Simulation summary

r²SCAN+rVV10 run on Ni2 adsorbed on clean wurtzite ZnO(10-10), most stable isomer lying flat on the surface finished: shortest Ni-Ni bond length in the cluster = 2.27 Å, closest contact with a surface O atom = 1.88 Å, sum of the Bader charges of the cluster atoms = 0.42 e, Hirshfeld-partitioned net spin moment on the supported cluster = 2.2 μ_B, E_adh (vs. isolated cluster at its as-adsorbed geometry, positive if bound) = 4.19 eV